With PET-OMat-S (machine-learned potential), we obtain for AlGa₅P₄As₂ (P3m1) (-0.8% [112̄0] uniaxial strain) a volume per atom of 22.1 Å³ per atom.

With PET-OMat-S (machine-learned potential), we obtain for BiGaZn₃Ni₃ (Amm2) a formation energy per atom of 0.03 eV/atom.